{"compound": "(11-20) YScCS surface", "space_group": "R3m, #160", "system": "film 8.9 angstroms in thickness", "method": "WC", "remark": "doubtful: it includes the strain energy of another functional's geometry", "surface energy γ [J m⁻²]": 1.9}
{"compound": "Ba3Ca", "space_group": "P-6m2", "system": "(11-20) surface, 8.4 Å film", "method": "WC", "remark": "doubtful: it includes the strain energy of another functional's geometry", "surface energy γ [J m⁻²]": 0.4}
{"compound": "(110) lithium orthoantimonate surface", "space_group": "P2/c, #13", "system": "film 7.6 angstroms in thickness", "method": "rSCAN", "remark": "doubtful: it includes the strain energy of another functional's geometry", "surface energy γ [J m⁻²]": 1.7}
{"compound": "(100) CoPtNi2 surface", "space_group": "I4/mmm, #139", "system": "film 7.2 angstroms in thickness", "method": "r²SCAN", "remark": "doubtful: it includes the strain energy of another functional's geometry", "surface energy γ [J m⁻²]": 2.3}
{"compound": "Ag7In3", "space_group": "C2/m", "system": "(100) surface, 14.6 Å film", "method": "r²SCAN", "surface energy γ [J m⁻²]": 0.8}
{"compound": "(100) ordered Cd0.6Zn0.4S0.6Se0.4 surface", "space_group": "Imm2, #44", "system": "film 6.0 angstroms in thickness", "method": "r²SCAN", "surface energy γ [J m⁻²]": 0.5}
{"compound": "(001) KAs surface", "space_group": "P212121, #19", "system": "film 5.8 angstroms in thickness", "method": "HSE", "surface energy γ [J m⁻²]": 0.2}
{"compound": "MgSc4Zr", "space_group": "P4/mmm", "system": "(110) surface, 11.3 Å film", "method": "r²SCAN-L", "remark": "doubtful: it includes the strain energy of another functional's geometry", "surface energy γ [J m⁻²]": 1.2}
{"compound": "(110) Cu2ZnGeS2Se2 surface", "space_group": "Pmn21, #31", "system": "film 10.0 angstroms in thickness", "method": "r²SCAN", "surface energy γ [J m⁻²]": 0.3}
{"compound": "(110) V3W surface", "space_group": "Fm-3m, #225", "system": "film 10.6 angstroms in thickness", "method": "r²SCAN+SOC", "remark": "doubtful: it includes the strain energy of another functional's geometry", "surface energy γ [J m⁻²]": 2.9}
{"compound": "(10-10) TiRhGe surface", "space_group": "P63/mmc, #194", "system": "film 11.2 angstroms in thickness", "method": "PET-OMAD-S (machine-learned potential)", "surface energy γ [J m⁻²]": 2.0}
{"compound": "(100) HfTiNiSi2 surface", "space_group": "I-4m2, #119", "system": "film 3.8 angstroms in thickness", "method": "r²SCAN+rVV10", "surface energy γ [J m⁻²]": 1.8}
{"compound": "(100) ordered Ga0.2Al0.8As0.4Sb0.6 surface", "space_group": "I-4m2, #119", "system": "film 4.2 angstroms in thickness", "method": "r²SCAN+SOC", "remark": "doubtful: it includes the strain energy of another functional's geometry", "surface energy γ [J m⁻²]": 0.6}
{"compound": "La3RhIn3Sn2", "space_group": "P-62m", "system": "(10-10) surface, 13.3 Å film", "method": "r²SCAN+SOC", "remark": "doubtful: it includes the strain energy of another functional's geometry", "surface energy γ [J m⁻²]": 0.8}
{"compound": "(100) Ba2MgF6 surface", "space_group": "I4/mmm, #139", "system": "film 6.0 angstroms in thickness", "method": "SevenNet-0 (machine-learned potential)", "surface energy γ [J m⁻²]": 0.5}
{"compound": "(010) AuAg4Al surface", "space_group": "Cmmm, #65", "system": "film 12.5 angstroms in thickness", "method": "GGA-PBEsol", "surface energy γ [J m⁻²]": 1.2}